[ωB97X-D3(BJ)] gaseous MoI3, name: molybdenum triiodide: harmonic vibrational frequency of mode 1 of 6 (ascending order) = 33 cm^-1, harmonic vibrational frequency of mode 2 of 6 (ascending order) = 46 cm^-1, harmonic vibrational frequency of mode 3 of 6 (ascending order) = 47 cm^-1, harmonic vibrational frequency of mode 4 of 6 (ascending order) = 180 cm^-1, harmonic vibrational frequency of mode 5 of 6 (ascending order) = 300 cm^-1, harmonic vibrational frequency of mode 6 of 6 (ascending order) = 300 cm^-1
[LDA] B-doped wurtzite Ga0.75Sc0.25N with B on 2.08% of cation sites, single-domain, fully relaxed Ga35Sc12BN48 supercell, one special quasi-random structure (remark: not checked against measurements): stiffness tensor element c11 = 306 GPa, stiffness tensor element c12 = 149 GPa, stiffness tensor element c13 = 127 GPa, stiffness tensor element c33 = 269 GPa, stiffness tensor element c44 = 81 GPa
[optB88-vdW//r2SCAN+rVV10] disordered RuO2 adlayer on Ru(0001) with surface OH coverage of 3.8 per nm² (model of native RuOx on Ru), reaction O-H* + Hf(NMe2)4 → O-Hf(NMe2)3* + HNMe2 (Hf(NMe2)4 = tetrakis(dimethylamido)hafnium) at a full inhibitor layer of acetic acid (bound by AcOH + OH* → C2H3O2* + H2O; 3.8 per nm²), less one molecule per cell,, supercell area of 1.57 nm² (remark: not checked against measurements; from a constrained structure, not a true saddle; its electronic state is in doubt; one patch of a glass that a learned potential made; other bonds change too; the reference layer relaxed to a lower form): TS energy relative to separated reactants = -2.42 eV, transition-state energy difference between the inhibited and uninhibited surfaces (inhibited − uninhibited, each at its best site) = 0.80 eV
[r2SCAN+rVV10 + harmonic transition-state theory on rescaled r2SCAN geometries and vibrations] Ni3Al (Pm-3m), H_{i} migration, in H2 at 1 bar, quantum tunnelling not included, treated as a dilute solid solution with no compound phases (remark: not checked against measurements; run without spin, though r2SCAN would give the crystal moments; beyond the dilute limit, so only a formal value): log₁₀[Φ/(atoms m⁻¹ s⁻¹)] at 100 °C = 10.3, log₁₀[Φ/(atoms m⁻¹ s⁻¹)] at 400 °C = 14.5, log₁₀[Φ/(atoms m⁻¹ s⁻¹)] at 800 °C = 16.5
[LAK on r2SCAN geometries] amorphous phase of In-Ga-Zn-O with 1:3:6 cation stoichiometry, O atom (bonded to 1 Ga and 3 Zn at 1.86 to 2.27 Å), quenched sample no. 2, free of defects (remark: such values missed their lab check; a learned potential made the glass): ¹⁷O quadrupole coupling constant (C_Q) = 2.27 MHz
[r2SCAN+rVV10] isolated slab with 5 metal-atom layers built from bulk P21/c HfO2 in the (-111) orientation, uncovered surfaces, 1×2 periodic cell (remark: not checked against measurements): ⟨dM–O⟩ for surface μ_2-O = 1.97 Å, average q_Bader of surface O bound to 2 cations = -1.21 e, ⟨dM–O⟩ for surface μ_3-O = 2.13 Å, average q_Bader of surface O bound to 3 cations = -1.33 e, ⟨dM–O⟩ for surface μ_4-O = 2.18 Å, average q_Bader of surface O bound to 4 cations = -1.35 e
[HSE06 ΔSCF on r2SCAN+rVV10 geometries] pristine AlN(10-10), surface Al atom (bonded to 3 N, and to F of the adsorbate; 0.1 Å above the adsorbate-free surface's top heavy atom; one of 2 alike) beside reacted NF3 (split into N (on N) and 3 × F (on Al)), surface concentration Γ = 1.08 nm⁻² (remark: its lab check passed, but had no case like this; its calibration, in a metal, may not carry over; other products may be lower): Al 2p3/2 core ionization energy (relative to the vacuum level of the surface with no adsorbate, calibrated using one experimental peak) = 78.08 eV
[rev-vdW-DF2//r2SCAN+rVV10] Bi(OtBu)3 adsorbed on α-cristobalite SiO2(101) with 4.9 single silanols per nm², associative (non-dissociative) adsorption at 0.61 nm⁻² (remark: the same calculation in r2SCAN+rVV10 missed its lab check): electronic adsorption energy ΔE_ads, exothermic negative = -1.48 eV
[PBE0-D3(BJ)/SMD//B3LYP-D4] F⁻-promoted Si–O bond hydrolysis of the SiO2 cluster model Si(OSiH3)2(OH)-OSiH3 in water, associative pathway, 3 additional explicit waters, etchant concentration 1 mol/L (remark: this method missed its lab check): Gibbs energy of activation at 25 °C taken as the largest increase from the reactants or any preceding minimum = 70.8 kJ/mol, log10 of the reaction rate per bond in 1/s from the Eyring equation at 25 °C with 1 M etchant = 0.4
[PBE0-D3(BJ)//ωB97X-D3(BJ)] gas-phase dissociative electron attachment e⁻ + SiCl2(NEtMe) → SiCl(NEtMe)⁻ + Cl (remark: not checked against measurements): thermochemical threshold at 0 K = 2.51 eV
[HSE06 on r2SCAN geometries] melt-quenched amorphous InGaZnO4 (quench rate 270 K/ps), O atom (bonded to 1 In, 1 Ga and 1 Zn; 1.46 Å from the defect) at interstitial H (charge +1; as a hydroxyl; nearest metals Zn at 2.4 Å, Zn at 2.5 Å, Zn at 2.6 Å, Ga at 2.6 Å and In at 2.6 Å) (remark: such values missed their lab check; a learned potential made the glass): ¹⁷O quadrupole coupling constant (C_Q) = 3.98 MHz
[ωB97M-V/SMD//B3LYP-D4] the aqueous oxidation of the Ge-Si bond of GeH2(SiH3)-SiH3 (a cluster model of SiGe) by Cl2, 3 further explicit waters, etchant at 1 mol/L, one-step oxidation (remark: this method missed its lab check): Gibbs free energy of the reactant complex relative to the separated reactants at 25 °C = 29.2 kJ/mol, Gibbs free energy of the transition state (Ge–Cl and Si–Cl formation, Ge–Si and Cl–Cl cleavage) relative to the separated reactants at 25 °C = 103.7 kJ/mol, Gibbs energy ΔG of the post-reactive complex relative to the reactants at infinite separation (25 °C) = -326.0 kJ/mol
[ωB97M-V//ωB97X-D3(BJ)] gaseous RhF4, name: rhodium tetrafluoride: Rh-centred 4d character of the orbital holding the additional electron in the structurally relaxed anion = 70 %, F-centred 2p character of the orbital holding the additional electron in the structurally relaxed anion = 29 %, RMS radius of the excess-electron orbital in the relaxed anion = 1.3 Å
[B2GP-PLYP-D3(BJ)//ωB97X-D3(BJ)] gas-phase dissociation tmeda → CH3NCH2CH2N(CH3)2 + CH3, parent molecule: tetramethylethylenediamine (remark: not checked against measurements): bond dissociation energy D_0 = 3.17 eV
[RPBE on rescaled r2SCAN geometries] NiSi2 (Fm-3m), freestanding (111) thin film (t = 3.11 nm), 30 atomic layers thick, terminated on each side by Si 0.78 Å above the next Ni plane before relaxation, current in the [10-1] direction at 300 K (remark: not checked against measurements): ballistic conductance per unit width G/W = 19.6 G₀/nm, ballistic conductance normalised to cross-sectional area = 0.481 ×10¹⁵ S/m², per-area ballistic conductance ratio (G/A)/(G/A)_bulk = 0.807, conductivity relative to bulk at the same constant relaxation time = 0.652
[ωB97X-D3(BJ)] gaseous GeH2Et⁺, singlet, cation of: ethyldihydridogermanium: Hirshfeld atomic charge of Ge = 0.77 e, Hirshfeld charge on each terminal H atom bonded to the central Ge = 0.03 e, net Hirshfeld charge on the Et ligand = 0.18 e
[harmonic transition-state theory on r2SCAN+rVV10//rev-vdW-DF2] reaction Cu(CF3C(O)CC(CF3)O)(vtms)* → Cu(vtms)* + CF3C(O)CC(CF3)O* on Al-terminated θ-CuAl2(001), vtms: vinyltrimethylsilane, SiC5H12 (remark: the same calculation in rev-vdW-DF2 missed its lab check on barriers): log10 of the forward rate coefficient in s⁻¹ at 200 °C = 5.9, log10 of the forward rate coefficient in s⁻¹ at 300 °C = 7.3, log10 of the forward rate coefficient in s⁻¹ at 400 °C = 8.3, log10 kb (s⁻¹ per site, unit coverages) at 300 °C = 1.9
[r2SCAN+rVV10] amorphous TiO2 with 4.1 OH per nm², H2 adsorbed on a full inhibitor layer of acetic acid (bound by AcOH + OH* → C2H3O2* + H2O; 4.1 per nm²), 1.46 nm² cell (remark: one patch of a glass that a learned potential made): shortest adsorbate–surface H–O distance (H of the adsorbate, O of the surface) = 2.71 Å, Bader net charge of the adsorbate = 0.00 e
[PBEsol (partly with r2SCAN force constants) + T-matrix and Boltzmann transport] Ge, substitutional selenium dopant (SeGe), neutral defects at 1e20 cm⁻³ (remark: the same calculation in r2SCAN missed its lab check; rough, as its electronic state depends on the k-points; the host's gap nearly or wholly closes in this functional; the force constants are rough): lattice contribution to thermal conductivity at 300 K including boundary scattering with Lb = 20 nm = 5.98 W/(m K), lattice contribution to thermal conductivity at 300 K including boundary scattering with Lb = 100 nm = 11.1 W/(m K), lattice contribution to thermal conductivity at 300 K including boundary scattering with Lb = 1000 nm = 18.3 W/(m K)
[optB88-vdW//rev-vdW-DF2] surface dissociation step HCN* + * → CH* + N* on Ni/Si-terminated NiSi(111) (remark: not checked against measurements): energy change of the surface reaction, each species adsorbed on its own = -0.05 eV
[r2SCAN-D4//ωB97X-D3(BJ)] EI fragmentation AsF + e⁻ → F⁺ + As + 2e⁻ in the gas phase (remark: not checked against measurements): thermochemical threshold at 0 K = 21.81 eV
[HSE06 (partly with r2SCAN force constants) + T-matrix and Boltzmann transport] diamond cubic Si (Fd-3m), Zn on Si's site, charge -2, no free-carrier scattering (remark: the same calculation in r2SCAN missed its lab check on dopants that give free carriers): concentration of defects at which the phonon thermal conductivity at 300 K falls by 10% = 5.4e+18 cm^-3, concentration of defects at which the phonon thermal conductivity at 300 K falls by 50% = 1.2e+20 cm^-3
[r2SCAN+rVV10] a-Si2N2O surface with 1.7 NH2 nm⁻², 3.4 OH nm⁻² and 3.4 NH nm⁻², PH3 adsorbed, supercell area of 1.18 nm² (remark: one patch of a glass that a learned potential made; the slab has a lower form): shortest adsorbate–surface P–N distance (P of the adsorbate, N of the surface) = 3.31 Å, Bader net charge of the adsorbate = 0.02 e
[LAK on r2SCAN geometries] amorphous In-Zn oxide (In:Zn = 1:3), In atom (bonded to 6 O; 2.64 Å from the defect) at interstitial H (charge -1; as H on metal; nearest metals Zn at 1.7 Å, Zn at 1.7 Å, In at 2.6 Å, Zn at 2.8 Å and Zn at 3.0 Å) (remark: such values missed their lab check, which had only other elements; a learned potential made the glass; usually not the lowest form at this charge; includes a lasting rearrangement of the glass; the sign means little, as η is near 1): QCC C_Q for In-115 = -198 MHz
[HSE06] wurtzite CdSe, carbon substitutional on cadmium (CCd) (remark: this charge state isn't settled): shortest C–Se separation, defect charge +2 = 2.03 Å, carbon displacement from the lattice site in the +2 charge state = 0.01 Å, shortest C–Se separation, defect charge 0 = 2.23 Å, carbon displacement from the lattice site in the 0 charge state = 0.02 Å
[CCSD(T)//ωB97X-D3(BJ)] gas-phase CH3CH2I activation by CuCl through oxidative addition to yield Cu(C2H5)ClI (remark: the same calculation in ωB97M-V missed its lab check on transition metals' reaction enthalpies; a large T1 diagnostic; a species has a lower, rearranged form; a species is a high-lying triplet, not what would really form): heat of reaction ΔH at 298 K = 69.3 kJ/mol
[r2SCAN + defect scattering theory] Ru2Al3 (I4/mmm), interstitial Cl (remark: not checked against measurements): average residual resistivity per at.% over crystal directions, dilute limit = 57.5 μΩ cm per at.%, a-axis residual resistivity per atomic percent in the dilute limit = 29.9 μΩ cm per at.%, residual resistivity increase per at.% of defects along [001], dilute limit = 113 μΩ cm per at.%
[HSE06 on r2SCAN geometries] amorphous In-Ga oxide (In:Ga = 1:2), O atom (bonded to 3 Ga at 1.84 to 1.88 Å), defect-free, quenched sample 1 (remark: such values missed their lab check; a learned potential made the glass): ¹⁷O quadrupole coupling constant (C_Q) = 6.25 MHz
[rev-vdW-DF2] reaction Co(tmeda)Cl* + Al(CH3)2Cl2* → Co(tmeda)(CH3)Cl* + Al(CH3)Cl2* on Al/Co-terminated CoAl(110), tmeda: tetramethylethylenediamine (remark: this method puts whole depositions too far uphill; a bond is so stretched that an adsorbate may be little more than its pieces; a pose with a barely broken bond is lower): energy change of the surface reaction, each species adsorbed on its own = 0.71 eV
[r²SCAN] additional Ca atom in organosilicate glass (SiCOH) containing one CH3 group for every three Si, averaged over the lowest-energy site in each cell (remark: not checked against measurements; the glass is a bond-switching model): (2+/0) CTL above the VBM = 3.64 eV
[r2SCAN+rVV10//rev-vdW-DF2] Al(C2H5)3I adsorbed on the Al-terminated Al3Ti(110) surface (remark: the same calculation in rev-vdW-DF2 missed its lab check): ΔE_form (ref. Al(s), CH4(g), HI(g), H2(g)) = 2.28 eV
[detailed balance with unit sticking on RPBE//rev-vdW-DF2] adsorbed CH3NCH2 on Si-terminated tetragonal WSi2(112) (remark: the same calculation in rev-vdW-DF2 missed its lab check on binding energies; the surface itself rearranges): log₁₀ of the desorption rate coefficient in s⁻¹ at 200 °C = 8.8, log₁₀ of the desorption rate coefficient in s⁻¹ at 300 °C = 10.3, log₁₀ of the desorption rate coefficient in s⁻¹ at 400 °C = 11.4